CoPt2NiSi4 [Pm]; r2SCAN (remark: doubtful: it includes the strain energy of another functional's geometry); heat of formation: -0.6 eV/atom